aqueous-phase reaction of H2O with Ge(OH)F2-GeH3 (Ge cluster model) that breaks the Ge-Ge bond, associative reaction in pure water with 3 more waters included explicitly by r2SCAN-D4/SMD//B3LYP-D4 (remark: this method missed its lab check; in ωB97M-V/SMD it lies below a neighboring minimum, so is no barrier from that side) → ΔG(TS3, H transfer) vs. separated reactants at 25 °C 154.1 kJ mol⁻¹